| crystal | space group | case | method | remark | result |
|---|---|---|---|---|---|
| HN(CH3)2* dissociation to CH3NHCH2* + H* on Ni-terminated δ-Ni2Si(100) (cell axes ordered b < a < c) | - | - | optB88-vdW//rev-vdW-DF2 | the same calculation in rev-vdW-DF2 missed its lab check | activation energy (E_a) relative to the adsorbed reactant state 1.13 eV; E_TS relative to the gas-phase reactant -0.43 eV |
| reaction Si3H8* → SiH3SiH2* + SiH3* on Si-terminated tetragonal MoSi2(112) precovered with 12.1 O per nm² | - | periodic surface cell of 1.24 square nanometres | harmonic transition-state theory on RPBE//rev-vdW-DF2 | the surface itself rearranges; the layer has a lower arrangement that the search missed; may include a further rebuilding of the surface; a lower path, on which other bonds change too, may exist; only an estimate, as no saddle converged | log₁₀(k_−1/s⁻¹), reverse step, per site with θ = 1 for each reacting adsorbate, T = 300 °C 4.9 |
| gas-phase ion-pair formation e⁻ + AsH2(SMe) → AsH(SMe)⁺ + H⁻ + e⁻ | - | - | PBE0-D3(BJ)//ωB97X-D3(BJ) | not checked against measurements | thermochemical threshold at 0 K 9.78 eV |
| tantalum (Ta) | Im-3m | stretched along [110], otherwise unconstrained | r²SCAN | - | transverse strain perpendicular to the loading direction and to [001] at 1% tensile strain -0.2 %; transverse strain perpendicular to the loading direction and to [001] at 2.5% tensile strain -0.5 %; transverse strain perpendicular to the loading direction and to [001] at 5% tensile strain -0.9 %; transverse strain perpendicular to the loading direction and to [001] at 7.5% tensile strain -0.8 % |
| one adsorbed silver atom at a step with a triangular microfacet (B type) on the (111) surface of copper | - | - | RPBE | the same calculation in r2SCAN+rVV10 missed its lab check on barriers | E_d on the upper terrace (hop mechanism) 0.038 eV; E_a for hopping along the step foot 0.245 eV; step-descent barrier by hopping, from the upper step edge 0.304 eV; ES barrier for descent by hopping, E_saddle(step) − E_saddle(terrace) 0.248 eV; step-down diffusion barrier via atomic exchange, relative to the upper-edge site 0.354 eV; Ehrlich–Schwöbel barrier via atomic exchange (saddle-point energy at the step minus that on the terrace) 0.299 eV |
| Cu2O(100) with 5.6 bridging OH/nm² (model of native copper oxide) | - | reaction Ru(cymene)(chd) → Ru(cymene)* + chd (with one of the surface's OH pulled off it and onto the Ru in the product's settled form; Ru(cymene)(chd) = (1,3-cyclohexadiene)(p-cymene)ruthenium), 1.43 nm² periodic slab model | optB88-vdW//r2SCAN+rVV10 | not checked against measurements | E(adsorbed products) − E(separated reactants) -0.08 eV; E(separated products) − E(separated reactants) 0.79 eV; ΔE_r for non-interacting reactants going to non-interacting products, with the surface annealed 0.64 eV; by-product desorption energy 0.86 eV |
| La–Ga co-doped polar o-phase ZrO2 (Pca2_1) with La on 3.12% and Ga on 3.12% of cation sites, compensated by vacancies on 1.56% of O sites | - | zero stress, one Zr30LaGaO63 special quasirandom structure (SQS) | r2SCAN+rVV10 | not checked against measurements | ε_∞ (mean) 5.03 |
| molybdenite (molybdenum disulfide) | P63/mmc | substitutional germanium impurity at the molybdenum site, chemical potentials referenced to the elemental phases | rev-vdW-DF2 with HSE06 band edges | not checked against measurements | formation energy (E_F = E_g/2) 4.66 eV; stable charge state q at midgap E_F -1 e |
| wurtzite AlN doped with 16.7% B on the cation sites | - | (0001) layer biaxially strained by +1%, one quasi-random Al40B8N48 structure, one polar domain | r2SCAN+rVV10 | this method missed its lab check | piezoelectric strain coefficient d33,f of a clamped thin film, normal to the film plane 3.96 pm/V |
| gallium zinc oxide (amorphous, 1 Ga per 1 Zn) | - | Zn atom (neighbours O at 1.91, 1.96 and 1.97 Å; nearest metal Zn at 2.85 Å; 2.38 Å from the defect) at an O vacancy holding one H (charge 0; as H on metal; the missing O was bonded to 1 Ga and 3 Zn; nearest metals Ga at 1.9 Å, Zn at 2.4 Å, Zn at 2.6 Å, Ga at 2.8 Å and Zn at 2.9 Å) | HSE06 on r2SCAN geometries | a learned potential made the glass; this form is never the stable one in HSE06 | s contribution to the local spin moment in the PAW sphere 0.034 electrons; p spin population ρ_p inside the atom's PAW sphere 0.040 electrons; spin-up minus spin-down d occupation in the atom's PAW sphere 0.008 electrons |
| amorphous 5:1:3 indium-gallium-zinc oxide | - | O atom (bonded to 2 In, 1 Ga and 1 Zn; 2.69 Å from the defect) at an O vacancy holding one H (charge -1; as H on metal; the missing O was bonded to 1 Ga and 2 Zn; nearest metals In at 1.6 Å, In at 1.8 Å, Zn at 1.9 Å, Zn at 3.5 Å and In at 3.6 Å) | r²SCAN | not checked against measurements; a learned potential made the glass; it may ionize in a larger cell; metals trap two of the electrons, and in HSE06 such forms are almost never as stable as charge +1; without the cell's charged background, about 0.2 eV higher per unit of positive charge; with the core hole its sign may differ | O 1s binding energy shift in the initial-state approximation, relative to the O mean in the pristine film 0.02 eV; O 1s binding energy shift without final-state effects, relative to the same atom in the absence of the defect -0.06 eV |
| baddeleyite-type hafnium oxide | - | substitutional zirconium impurity at the hafnium site, charge -1, spin 1/2, about C1 symmetry, nucleus: Hf with 7 O at 2.05 to 2.25 Å, 3.57 Å from the atom with the most spin | HSE06 | - | Voronoi spin population of the atom 0.010 electrons; atomic d spin population ρ_d (PAW sphere) 0.010 electrons |
| HfSiO4 | I41/amd | P on Si's site next to interstitial H, in its lowest form at each charge | HSE06 | not checked against measurements | minimum principal component of the elastic dipole tensor for q = 0 (positive = expansive) -3.9 eV; middle principal value of the elastic dipole tensor P_ij at q = 0 (positive = expands the crystal) 0.7 eV; maximum eigenvalue of the elastic dipole tensor P_ij for q = 0 (positive = expansive) 3.9 eV |
| alpha-quartz silica | - | substitutional copper impurity at the silicon site, ground-state configuration in each charge state | HSE06 | the supercell may bias an open shell's anisotropy; not checked against measurements | gradient of formation energy against tensile biaxial strain, (001) plane, charge -1, p-type limit (E_F at VBM) -50 meV/%; dE_f/dε for uniaxial stress ∥ [100] (ε > 0 in tension, q = -1, E_F = E_VBM, min. over orientations) -34 meV/%; max. dE_f/dε over orientations (uniaxial stress ∥ [100], tensile ε > 0, q = -1, E_F = E_VBM) -5 meV/% |
| amorphous Ga-Zn oxide (Ga:Zn = 2:1) | - | Ga atom (with a share of the trapped electrons; neighbours O at 1.89, 1.98 and 2.07 Å; nearest metal Ga at 2.64 Å; 1.42 Å from the defect) at an O vacancy (charge 0; the missing O was bonded to 3 Ga; nearest metals Ga at 1.4 Å, Ga at 1.6 Å, Ga at 2.3 Å, Zn at 3.2 Å and Ga at 3.3 Å) | LAK ΔSCF on r2SCAN geometries | not checked against measurements; a learned potential made the glass | Ga 2p core-level shift (CLS) from the mean Ga binding energy in the pristine film -0.14 eV |
| amorphous indium gallium zinc oxide (In:Ga:Zn = 4:1:1 in atomic ratio) with interstitial chlorine | - | at a site where it rests at charge -1 as a chloride ion, with Cl bonded to Zn at 2.47 Å, In at 2.49 Å, In at 2.75 Å, In at 2.96 Å, Fermi level at the conduction band minimum, against ½Cl2 | HSE06 (relaxed in HSE06) | a learned potential made the glass; not checked against measurements; one site in one model | energy of formation for charge state -1 0.00 eV |
| Mo(110) (clean surface) | - | C atom (bonded to H and 2 C, and to Mo of the surface; C-C 1.43 to 1.45 Å, C-surface Mo 2.53 Å; one of 3 alike) of intact adsorbed benzaldehyde, surface concentration Γ = 0.89 nm⁻² | RPBE ΔSCF on r2SCAN+rVV10 geometries | its lab check passed, but had no case like this | C 1s binding energy (referenced to the Fermi level, calibrated to one measured line) 284.61 eV |
| gas-phase ion-pair formation e⁻ + SnMe3(OCH2CF3) → SnMe2(OCH2CF3)⁺ + CH3⁻ + e⁻ | - | - | ωB97M-V//ωB97X-D3(BJ) | not checked against measurements | thermochemical threshold at 0 K 9.44 eV |
| a-InGaZnO4 (cooling rate 270 K/ps) | - | O atom (bonded to 2 In and 1 Ga; 3.56 Å from the defect) at interstitial H (charge -1; as H on metal; nearest metals Zn at 1.6 Å, In at 1.8 Å, Ga at 2.5 Å, Zn at 3.0 Å and In at 3.2 Å) | r²SCAN | not checked against measurements; a learned potential made the glass; usually not the lowest form at this charge; without the cell's charged background, about 0.2 eV higher per unit of positive charge; with the core hole its sign may differ | O 1s binding energy shift in the initial-state approximation, relative to the O mean in the pristine film 0.15 eV; O 1s binding energy shift without final-state effects, relative to the same atom in the absence of the defect -0.06 eV |
| vanadium aluminum carbide (V2AlC) | P63/mmc | substitutional ruthenium impurity at the vanadium site | r²SCAN | - | local magnetic moment on Ru 0.0 μB; defect relaxation volume 1.2 Å³; minimum Ru-C distance 2.10 Å; minimum Ru-Al distance 2.63 Å |
| tetragonal (P42/nmc) ZrO2 co-doped with 3.12 at.% La and 3.12 at.% Nb (cation basis) | - | zero stress, one Zr30LaNbO64 special quasirandom structure (SQS) | r²SCAN | not checked against measurements | smallest pseudocubic lattice constant 5.107 Å; pseudocubic lattice parameter b_pc, with a_pc ≤ b_pc ≤ c_pc 5.112 Å; longest pseudocubic lattice parameter 5.252 Å |
| decomposition of surface-bound CH2C(CH2)CH2O to surface-bound CH2C(CH)CH2O and hydrogen adatom on Ru(10-15) | - | - | RPBE//rev-vdW-DF2 | not checked against measurements | reaction energy at infinite separation of the adsorbed species 0.31 eV |
| β-Si3N4 | P63/m | As on N's site, on the N site with 3 Si neighbours at a mean 1.73 Å, net spin 1 μB at charge +1 and 0 μB at charge 0, in a metastable form at charge 0 | HSE06 + one-dimensional multiphonon theory | one charge is never the lowest (negative U); other routes probably dominate; such values missed their lab check badly, and real capture can be far faster | direct NMP hole capture cross section, 300 K, charge state 0 3.2e-20 cm²; direct NMP hole capture cross section, 150 K, charge state 0 2.8e-20 cm²; direct NMP hole capture cross section, 450 K, charge state 0 6.1e-20 cm²; hole capture coefficient C_p at 300 K by direct multiphonon capture, initial charge state 0 3.7e-13 cm³/s; activation energy of the hole capture cross section near 300 K for charge state 0 0.02 eV |
| amorphous 4:2:3 indium-gallium-zinc oxide | - | In atom (neighbours O at 2.07, 2.07, 2.10 and 2.16 Å; nearest metal In at 3.09 Å; 2.15 Å from the defect) at an O vacancy (charge +1; the missing O was bonded to 2 In and 1 Zn; nearest metals In at 2.0 Å, Zn at 2.1 Å, In at 2.2 Å, Ga at 3.5 Å and In at 3.5 Å) | r²SCAN | not checked against measurements; a learned potential made the glass; it may ionize in a larger cell; this method's Ga and In couplings were 30 to 70% too small in two measured radicals; the isotropic part lacks core polarization; this form is never the stable one in HSE06 | isotropic hyperfine constant A_iso of ¹¹⁵In 1094 MHz; A_min(¹¹⁵In) (hyperfine principal value of smallest magnitude) 1069 MHz; middle eigenvalue of the In-115 hyperfine matrix (ordered by magnitude) 1072 MHz; ¹¹⁵In hyperfine coupling tensor principal component (largest in magnitude) 1141 MHz |